GGA-PBEsol predicts that Nb3Bi (Pm-3n) has a density of states within about 0.2 eV of the Fermi level of 0.454 states/eV per atom, a shear modulus (Hill average) of 74.46 GPa, a Young's modulus (Hill average) of 195.6 GPa, an elastic constant C11 of 311.1 GPa, an elastic constant C12 of 106.8 GPa and an elastic constant C44 of 60.14 GPa.